PET-OMat-S (machine-learned potential) run on Cs4Au2BiSb (space group Amm2) finished: shear modulus (VRH average) = 3.18 GPa, aggregate Young's modulus Y (VRH) = 8.72 GPa, Voigt-Reuss-Hill Poisson ratio ν_VRH = 0.371, longitudinal wave velocity of the polycrystalline aggregate = 1.639 km s⁻¹, isotropic aggregate VS = 0.743 km s⁻¹, Debye characteristic temperature from elastic data = 69.98 K
PBEsol run on NaLaIn2Cl6 (space group R3) finished: shear modulus (VRH average) = 4.71 GPa, aggregate Young's modulus Y (VRH) = 12.84 GPa, second-order elastic constant C11 = 27.24 GPa, second-order elastic constant C12 = 19.53 GPa, second-order elastic constant C13 = 11.58 GPa, second-order elastic constant C33 = 14.42 GPa
PBEsol run on RbYO2 (space group R-3m) finished: shear modulus (VRH average) = 51.51 GPa, aggregate Young's modulus Y (VRH) = 129.1 GPa, second-order elastic constant C11 = 192.4 GPa, second-order elastic constant C12 = 54.24 GPa, second-order elastic constant C13 = 36.31 GPa
N12 run on Cs2AgAuTe2 (space group P-6m2) finished: shear modulus (VRH average) = 13.92 GPa, aggregate Young's modulus Y (VRH) = 35.23 GPa, second-order elastic constant C11 = 62.16 GPa, second-order elastic constant C12 = 28.57 GPa, second-order elastic constant C13 = 8.78 GPa, second-order elastic constant C33 = 30.77 GPa
PET-MAD-S 1.6 (machine-learned potential) run on TiMo2Pt (space group Ama2) finished: shear modulus (VRH average) = 79.70 GPa, aggregate Young's modulus Y (VRH) = 212.2 GPa, Voigt-Reuss-Hill Poisson ratio ν_VRH = 0.331, longitudinal wave velocity of the polycrystalline aggregate = 5.215 km s⁻¹, isotropic aggregate VS = 2.619 km s⁻¹, Debye characteristic temperature from elastic data = 350.5 K
PET-OMat-S (machine-learned potential) run on CsNaHgTe2 (space group I-4m2) finished: shear modulus (VRH average) = 7.87 GPa, aggregate Young's modulus Y (VRH) = 20.00 GPa, second-order elastic constant C11 = 32.40 GPa, second-order elastic constant C12 = 7.49 GPa, second-order elastic constant C13 = 8.19 GPa, second-order elastic constant C33 = 20.70 GPa
PET-OMAD-S (machine-learned potential) run on Sc2GaAlN4 (space group P3m1) finished: shear modulus (VRH average) = 60.35 GPa, aggregate Young's modulus Y (VRH) = 160.7 GPa, second-order elastic constant C11 = 252.3 GPa, second-order elastic constant C12 = 115.3 GPa, second-order elastic constant C13 = 122.2 GPa, second-order elastic constant C33 = 210.8 GPa
PBEsol run on SrSbAsO6 (space group P312) finished: shear modulus (VRH average) = 52.84 GPa, aggregate Young's modulus Y (VRH) = 136.1 GPa, second-order elastic constant C11 = 246.4 GPa, second-order elastic constant C12 = 109.6 GPa, second-order elastic constant C13 = 53.51 GPa